orthorhombic yttrium fluoride (Pnma), start: r²SCAN, carriers: electrons / G₀W₀@r2SCAN / electron mass by G0W0, in the lightest direction: 0.75 mₑ / electron mass by G0W0, in the heaviest direction: 0.98 mₑ / assured density-of-states mass of the electrons by G0W0: 0.78 mₑ / complexity factor of the electrons by G0W0: 0.9 / assured complexity factor of the electrons by G0W0: 0.9
α-Ga2O3 (R-3c), start: r²SCAN, carriers: electrons / G₀W₀@r2SCAN / electron mass by G0W0, in the lightest direction: 0.25 mₑ / electron mass by G0W0, in the heaviest direction: 0.26 mₑ / assured density-of-states mass of the electrons by G0W0: 0.25 mₑ / complexity factor of the electrons by G0W0: 1 / assured complexity factor of the electrons by G0W0: 1